Simulation summary

orthorhombic BaYNiO4 [Pnma] | r2SCAN+U | ΔHf -2.64 eV per atom
MnPdGe2 [P21/c] | DFT (r2SCAN) | ρ 8.09 g cm⁻³ | energy relative to the most stable decomposition products 42 meV/atom | atomization energy per atom 4.03 eV per atom | total DOS at the Fermi energy 0.37 per eV per atom
rhombohedral Fe4V3O12 [R-3] | r2SCAN+U | maximum local moment m_max 3.87 μB | saturation magnetisation μ_0M_s 0.00 T | energetic preference for ferromagnetism over the lowest-lying alternative ordering -66.3 meV per magnetic atom
triclinic Cs40Na10CrAg9Bi20 [P-1] | DFT (r2SCAN) | ΔHf -0.46 eV per atom
cubic Cs4WS5 [P213] | DFT (r2SCAN) | atomic volume 39.0 A^3/atom
TiPd3Zn2 [P-3m1] | DFT (r2SCAN) | atomic volume 14.5 A^3/atom
monoclinic KNiO2 [C2/m] | DFT (r2SCAN) | shear modulus G 20 GPa | Young's modulus 51 GPa
monoclinic Ba2SrAl2N4 [P21/c] | DFT (r2SCAN) | net magnetization 0.00 μ_B/atom
rhombohedral PtTiTe3 [R3m] | r2SCAN+rVV10 | ΔHf -0.51 eV per atom
monoclinic Cu3NiO6 [P21/c] | r2SCAN+U | computed band gap Eg 0.00 eV
triclinic Co3NiAlSi3 (1-10) surface [P1], nonmagnetic calculation | DFT (r2SCAN) | E_surf 2.22 J/m2
cubic Sr3Y2Ge3O12 [Ia-3d] | DFT (r2SCAN) | incompressibility 113 GPa